DFT results

ordered AcMg₀.₇₅Cd₀.₂₅ (P4/mmm, tetragonal) by r2SCAN => width of hyperbolic range 0.00 eV, mean interband ε2 from 800 to 2500 nm 34
La2Ni3IrGe4 (P4mm) by r2SCAN => width of hyperbolic range 0.00 eV, mean interband ε2 from 800 to 2500 nm 37
Zn₇Ga₆ intermetallic (R3̄m, rhombohedral) by r2SCAN => width of hyperbolic range 0.00 eV, mean interband ε2 from 800 to 2500 nm 118
Sc₃Pd intermetallic (Pnma, orthorhombic) by r2SCAN => width of hyperbolic range 0.00 eV, mean interband ε2 from 800 to 2500 nm 29
Cu₄GaGe (copper gallium germanide) (Cmcm, orthorhombic) by r2SCAN => width of hyperbolic range 0.00 eV, mean interband ε2 from 800 to 2500 nm 46
La₂PtAuAl₆ intermetallic (P4mm, tetragonal) by r2SCAN => width of hyperbolic range 0.00 eV, mean interband ε2 from 800 to 2500 nm 36
Mg7Au2Ga (P3m1) by r2SCAN => width of hyperbolic range 0.00 eV, mean interband ε2 from 800 to 2500 nm 38
Ti₃Rh₁₂Sn intermetallic (P4/mmm, tetragonal) by r2SCAN => width of hyperbolic range 0.00 eV, mean interband ε2 from 800 to 2500 nm 55
La₅Cu₄GaAl₁₅ intermetallic (I4mm, tetragonal) by r2SCAN => width of hyperbolic range 0.00 eV, mean interband ε2 from 800 to 2500 nm 47
Ca₂Rh₃P₃ (calcium rhodium phosphide) (Immm, orthorhombic) by r2SCAN => width of hyperbolic range 0.00 eV, mean interband ε2 from 800 to 2500 nm 35
Li₄Ga intermetallic (R3̄m, rhombohedral) by r2SCAN => width of hyperbolic range 0.00 eV, mean interband ε2 from 800 to 2500 nm 34
Zr2Ni6Cu (C2/m) by r2SCAN => width of hyperbolic range 0.00 eV, mean interband ε2 from 800 to 2500 nm 57
Hf₃Zr₃TiN₈ (hafnium zirconium titanium nitride) (R3̄m, rhombohedral) by r2SCAN => width of hyperbolic range 0.00 eV, mean interband ε2 from 800 to 2500 nm 11
MnRu2Zn (P4/mmm) by r2SCAN => width of hyperbolic range 0.00 eV, mean interband ε2 from 800 to 2500 nm 52
La₇Co₂Zn₂ intermetallic (Cmmm, orthorhombic) by r2SCAN => width of hyperbolic range 0.00 eV, mean interband ε2 from 800 to 2500 nm 37
LaPd₃Bi₃ intermetallic (P6₃/m, hexagonal) by r2SCAN+rVV10 => width of hyperbolic range 0.00 eV, mean interband ε2 from 800 to 2500 nm 35
Ca2NiPt3As4 (P-4m2) by r2SCAN => width of hyperbolic range 0.00 eV, mean interband ε2 from 800 to 2500 nm 36
Ca2Pt3CuAl4 (P-4m2) by r2SCAN => width of hyperbolic range 0.00 eV, mean interband ε2 from 800 to 2500 nm 50
Pd₂CuSn intermetallic (P4/mmm, tetragonal) by r2SCAN => width of hyperbolic range 0.00 eV, mean interband ε2 from 800 to 2500 nm 20
Ba2MgIn7 (P-4m2) by r2SCAN => width of hyperbolic range 0.00 eV, mean interband ε2 from 800 to 2500 nm 28
Pt₃ZnSi₅ (platinum zinc silicide) (C2/c, monoclinic) by r2SCAN => width of hyperbolic range 0.00 eV, mean interband ε2 from 800 to 2500 nm 27
NiCu intermetallic (P6₃/mmc, hexagonal) by r2SCAN => width of hyperbolic range 0.00 eV, mean interband ε2 from 800 to 2500 nm 41
SrPd₂GaAs (strontium palladium gallium arsenide) (P4/nmm, tetragonal) by r2SCAN => width of hyperbolic range 0.00 eV, mean interband ε2 from 800 to 2500 nm 29
Sc₄MgHf intermetallic (P4/mmm, tetragonal) by r2SCAN => width of hyperbolic range 0.00 eV, mean interband ε2 from 800 to 2500 nm 43